Simulation summary

With r2SCAN meta-GGA, we obtain for YbCaC2Br (space group P-1, #2) a 3d-projected local density of states at the Fermi level per eV per calcium atom of 0.49, a 5d-projected local density of states at the Fermi level per eV per ytterbium atom of 0.57, a 4f-projected local density of states at the Fermi level per eV per ytterbium atom of 0.53, a 2p-projected local density of states at the Fermi level per eV per carbon atom of 0.31 and a 4p-projected local density of states at the Fermi level per eV per bromine atom of 0.039. Calculations on Ir2WNb (space group Pmmm, #47) with r2SCAN meta-GGA yield a 4d-projected local density of states at the Fermi level per eV per niobium atom of 0.69, a 5d-projected local density of states at the Fermi level per eV per tungsten atom of 0.79 and a 5d-projected local density of states at the Fermi level per eV per iridium atom of 0.38.